First-principles data

| crystal | functional | remark | result |
|---|---|---|---|
| CuAu₃(100) [Pm3̄m] on MgO(100) [Fm3̄m] | r2SCAN+rVV10 | this method failed a lab check: work of separation | work of separation 0.863 J/m² |
| I41/amd ScVO4(100) on P-3m1 TiS2(0001) | r2SCAN+rVV10 | - | work of separation 0.316 J/m²; shortest nearest-neighbour distance across the interface 2.95 angstrom; dipole-induced potential shift at the interface 0.0308 eV |
| CsICl₂(011̄2) [R3̄m] on Si(110) [Fd3̄m] | r2SCAN+rVV10 | - | work of separation 1.42 J/m²; shortest nearest-neighbour distance across the interface 2.07 angstrom; dipole-induced potential shift at the interface 1.39 eV |
| CuAlS₂(101) [I4̄2d] on LaScO₃(001) [Pnma] | r2SCAN+rVV10 | - | work of separation 1.56 J/m²; shortest nearest-neighbour distance across the interface 1.76 angstrom; dipole-induced potential shift at the interface 2.52 eV |
| Sn(110) [I4₁/amd] on Fe₃Si(100) [Fm3̄m] | r2SCAN+rVV10 | - | work of separation 2.63 J/m²; shortest nearest-neighbour distance across the interface 2.59 angstrom; CPD 0.277 eV |
| Fm-3m ScN(100) on Fm-3m BaS(100) | r2SCAN+rVV10 | - | work of separation 0.557 J/m²; shortest nearest-neighbour distance across the interface 2.91 angstrom; dipole-induced potential shift at the interface 0.804 eV |
| F-43m ZnSe(110) on I4/mmm La2O2Te(101) | r2SCAN+rVV10 | - | work of separation 0.321 J/m²; shortest nearest-neighbour distance across the interface 3.14 angstrom; dipole-induced potential shift at the interface 0.854 eV |
| I4/mcm Co2B(101) on I-43d Cu15Si4(110) | r2SCAN+rVV10 | - | work of separation 3.80 J/m²; shortest nearest-neighbour distance across the interface 2.08 angstrom; CPD 0.120 eV |
| K₂O(111) [Fm3̄m] on SrWO₄(001) [I4₁/a] | r2SCAN+rVV10 | - | work of separation 0.288 J/m²; shortest nearest-neighbour distance across the interface 2.67 angstrom; dipole-induced potential shift at the interface -0.699 eV |
| KAlF₄(001) [P4/mbm] on CaO(100) [Fm3̄m] | r2SCAN+rVV10 | - | work of separation 0.341 J/m²; shortest nearest-neighbour distance across the interface 2.59 angstrom; dipole-induced potential shift at the interface -1.18 eV |
| La(0001) [P6₃/mmc] on WSi₂(001) [I4/mmm], coincidence cell 2 | r2SCAN+rVV10 | - | work of separation 3.50 J/m²; shortest nearest-neighbour distance across the interface 2.90 angstrom; CPD -1.24 eV |
| Ni₃P(100) [I4̄] on AlInP₂(100) [P4̄m2] [zincblende (110)] | r2SCAN+rVV10 | this method failed a lab check: work of separation | work of separation 1.97 J/m² |